| Crystal | Method | Computed bandgap energy [eV] |
|---|---|---|
| spinel tricobalt tetraselenide | HSE06 | 1.18 |